HfNb3Zn8 in P3m1 by r²SCAN → mean Bader basin volume (Hf) 15.4 Å³, mean Bader basin volume (Nb) 17.1 Å³, mean Bader basin volume (Zn) 14.3 Å³
TlAuPSe2S in C2/m by r2SCAN+rVV10 → mean Bader basin volume (Tl) 29.2 Å³, mean Bader basin volume (Au) 25.5 Å³, mean Bader basin volume (P) 13.1 Å³, mean Bader basin volume (Se) 27.9 Å³, mean Bader basin volume (S) 28.2 Å³
Y3Ir2Pd in P4/mmm by r²SCAN → mean Bader basin volume (Y) 14.3 Å³, mean Bader basin volume (Ir) 27.0 Å³, mean Bader basin volume (Pd) 25.9 Å³
LiGa(SeO4)2 in C2/m by r²SCAN → mean Bader basin volume (Li) 3.3 Å³, mean Bader basin volume (Ga) 6.9 Å³, mean Bader basin volume (Se) 8.1 Å³, mean Bader basin volume (O) 14.5 Å³